mBEEF gives an aluminum atom occupying a magnesium lattice site in MgVO₃ (space group Cmcm, no. 63) (1 out of 6) (remark: doubtful: it includes the strain energy of another functional's geometry) a substitution energy of 0.5 eV.
TM gives an indium atom occupying a gallium lattice site (site 4 of 6) in Ga₂PSb (space group P1, no. 1) (1 out of 12) (remark: doubtful: it includes the strain energy of another functional's geometry) a substitution energy of 0.4 eV.
r2SCAN meta-GGA predicts that a titanium atom occupying a vanadium lattice site in sulvanite-type copper vanadium telluride (space group P4̄3m, no. 215) (1 out of 4) has a substitution energy of -0.8 eV.
r2SCAN+D3(BJ) gives a copper atom occupying a mercury lattice site in Ag₂HgGeSe₂Te₂ (space group C2, no. 5) (1 out of 4) (remark: doubtful: it includes the strain energy of another functional's geometry) a substitution energy of 0.5 eV.
PBEsol+D3 predicts that P substituting for Te (next to 4 Cd) in Cd3HgSeTe3 (space group P3m1) (1 in 12) (remark: doubtful: it includes the strain energy of another functional's geometry) has a substitution energy of 1.1 eV.
DFT (PBEsol) gives Bi substituting for Sn in ZnAl2SnN4 (space group Pm) (1 in 4) a substitution energy of 2.7 eV.
r2SCAN+D3(BJ) predicts that Ge substituting for P in NiAs-type AlP (space group P63/mmc) (1 in 24) has a substitution energy of 1.9 eV.
SCAN+rVV10 gives As substituting for Te (site 2 of 5) in Ga3AlSeTe5 (space group Cm) (1 in 15) (remark: doubtful: it includes the strain energy of another functional's geometry) a substitution energy of 0.6 eV.
r2SCAN meta-GGA gives a zinc atom occupying a gold lattice site (site 4 of 4) in Ba₂Au₅As₃ (space group C222, no. 21) (1 out of 15) (remark: doubtful: it includes the strain energy of another functional's geometry) a substitution energy of 0.0 eV.
optB88-vdW predicts that a gold atom occupying a silver lattice site in BaMg₂AgZn (space group I4mm, no. 107) (1 out of 9) (remark: doubtful: it includes the strain energy of another functional's geometry) has a substitution energy of -1.0 eV.
rVV10 gives an antimony atom occupying a selenium lattice site (site 1 of 6) in TaWSSe₃ (space group Cm, no. 8) (1 out of 12) a substitution energy of 1.8 eV.
DFT (PBEsol) gives a germanium atom occupying a gallium lattice site in TaRuRhGa (space group I4̄m2, no. 119) (1 out of 8) a substitution energy of 0.4 eV.
SevenNet-l3i5 (machine-learned potential) predicts that a tin atom occupying a gallium lattice site in NaCl-type gallium monotelluride (1 out of 27) has a substitution energy of -0.1 eV.
PET-OMat-S (machine-learned potential) predicts that a silver atom occupying a zinc lattice site in Ba₃Zn₂P₄ (space group C2/m, no. 12) (1 out of 8) has a substitution energy of 0.5 eV.
r2SCAN+SOC predicts that a rhodium atom occupying a gold lattice site in Au₃Cu (space group Pm3̄m, no. 221) (1 out of 24) (remark: doubtful) has a substitution energy of 0.0 eV.
DFT-LDA predicts that an arsenic atom occupying a silicon lattice site (3-fold site) in Hf₃Ni₂Si₄ (space group C2/m, no. 12) (1 out of 12) (remark: doubtful: it includes the strain energy of another functional's geometry) has a substitution energy of 0.9 eV.